r2SCAN+rVV10 run on FSG (SiOF) with 7 at.% F (modeled as Si36F8O68), reaction Si-F + NH3 → Si-NH2 + HF of one molecule with one Si-F bond, at one 1.58 Å bond picked as typical, with the attacked Si bonded to F at 1.58, O at 1.60, O at 1.62 and O at 1.62 Å, and the leaving F to 1 Si, in the product (remark: the glass is a bond-switching model) finished: distance from the molecule-derived N to the attacked Si site = 1.67 Å